Simulation summary

With r²SCAN, we obtain for tetragonal Ta4Mo5 (I4/mmm) an ε2 at 3 eV excluding the intraband (Drude) term of 21 and an ε2 at 5 eV excluding the intraband (Drude) term of 19.

Calculations on tetragonal Y3Cu2In (P4/mmm) with r²SCAN yield an ε2 at 3 eV excluding the intraband (Drude) term of 13 and an ε2 at 5 eV excluding the intraband (Drude) term of 7.6.